Within DFT (LDA), Sr3Al3Ge2TaO14 (space group P321) (remark: doubtful) is found to have a hole mass (harmonic mean over directions) of 2.888 m_e.
Within SCAN+rVV10, SrPt4O8 (space group R-3m) (remark: doubtful: the cells may be in different spin or electronic states, so their differences needn't come from the stated change) is found to have a density of states within about 0.4 eV of the Fermi level of 0.683 states/eV per atom.
BaPtSn (space group P2_13) was studied in SG4, where its volume equals 29.5 Å³ per atom.
Within DFT-HSE06, ordered AgCNTe0.75S0.25 (space group Pm) (+4.5% biaxial strain in (001), no Poisson relaxation) is found to have a theoretical smallest direct gap of 2.658 eV and a median energy of the optical transitions of 6.392 eV.
ordered Sn1.5Si1.5N4 (space group C2) was studied in DFT-HSE06, where its volume equals 12.0 Å³ per atom.
HfIr6Sn (space group Cmmm) (P4/mmm order) was studied in TASK, where its density of states within about 0.4 eV of the Fermi level equals 0.681 states/eV per atom.
Within rMS-RPBEl, Cd2Bi2O7 (space group C2/m) is found to have an onset of strong absorption (10 per μm) of 1.530 eV, a reflectance at 589 nm of 26.51 %, a refractive index at 589 nm of 2.437, an extinction coefficient at 589 nm of 1.204, a refractive index at 193 nm of 1.778 and an extinction coefficient at 193 nm of 0.833.
TiCo2Zn3 (space group Cmmm) was studied in DFT-PBEsol, where its density of states within about 0.2 eV of the Fermi level equals 0.801 states/eV per atom, its spin polarisation near the Fermi level equals -32.48 % and its largest spin moment on one atom equals 0.775 μB.
Within SevenNet-l3i5 (machine-learned potential), Fe3Ir2PdNi6 (space group Pmm2) (biaxially strained by -2.4% in the (001) plane) is found to have a volume of 12.0 Å³ per atom.
Zr6C2O (space group P4_2/mnm) was studied in DFT-r2SCAN, where its density equals 6.477 g/cm³, its mean distance to the nearest neighbour equals 2.289 Å, its lattice constant a equals 5.468 Å, its lattice constant c equals 10.07 Å and its mean distance from the Zr site to its 3 nearest neighbours equals 2.299 Å.
SbCr2AlO6 (space group R3) was studied in DFT-r2SCAN, where its bulk modulus equals 200 GPa.
Within DFT-r2SCAN, Cs2MnF6 (space group P-3m1) (biaxially strained by +1% in the (0001) plane) is found to have a mean electron effective mass of 5.19 electron masses.